Simulation summary

Formula & Symmetry & Functional & Optical reflectivity R at 450 nm [%] & Optical reflectivity R at 550 nm [%] & Optical reflectivity R at 633 nm [%] & Optical reflectivity R at 650 nm [%] \\
\hline
Hf3Co2Ir & P4/mmm & DFT-r2SCAN & 46 & 42 & 42 & 42 \\
CaPd2Ag3 & P6/mmm & DFT-r2SCAN & 40 & 50 & 56 & 57 \\
Ta5Mn4Rh & P4/mmm & DFT-r2SCAN & 56 & 57 & 57 & 56 \\
MnPtCuZn & F-43m & DFT-r2SCAN & 58 & 57 & 57 & 57 \\
Ti5Ir4Cu & P4/mmm & DFT-r2SCAN & 46 & 43 & 39 & 39 \\
YNi2Sn3 & I4/mmm & DFT-r2SCAN & 48 & 49 & 51 & 50 \\
Zr2TiAs2 & P4/mbm & DFT-r2SCAN & 46 & 45 & 46 & 46 \\
La2MgIn3 & Fmmm & DFT-r2SCAN & 50 & 53 & 60 & 60 \\
Sr3Mg2As4 & C2/m & r²SCAN+rVV10 & 35 & 31 & 29 & 29 \\
LaCuAl6 & P4/mmm & DFT-r2SCAN & 63 & 58 & 57 & 57 \\
NiIr4In5 & P4/mmm & DFT-r2SCAN & 41 & 45 & 51 & 53 \\
Nb2V3Ir & P63/mmc & DFT-r2SCAN & 59 & 63 & 62 & 62 \\
La2Ag2Sn3 & Cmcm & DFT-r2SCAN & 52 & 50 & 53 & 52 \\
SrNiSn3 & I4mm & DFT-r2SCAN & 56 & 62 & 60 & 60 \\
YAu4Al8Si & I4/mmm & DFT-r2SCAN & 46 & 43 & 47 & 48 \\
Mg4RuIrGe2 & P-6m2 & DFT-r2SCAN & 48 & 51 & 49 & 48 \\
LaN2 & C2/c & DFT-r2SCAN & 23 & 34 & 52 & 56 \\
Sc2RuZn2 & I4/mmm & DFT-r2SCAN & 53 & 61 & 61 & 61 \\
Fe2CoPdN & P4/mmm & DFT-r2SCAN & 50 & 48 & 49 & 50 \\
Y3SbAs2 & P-3m1 & r²SCAN+rVV10 & 37 & 40 & 38 & 37 \\
Rh2FeGa & P4/mmm & DFT-r2SCAN & 58 & 57 & 58 & 59 \\
HgIn8 & I4/mmm & DFT-r2SCAN & 88 & 88 & 89 & 88 \\
ordered Mg7Ga0.5Al0.5 & P-6m2 & DFT-r2SCAN & 89 & 89 & 89 & 89 \\
Ti5Ir6In & Cmmm & DFT-r2SCAN & 57 & 55 & 54 & 54 \\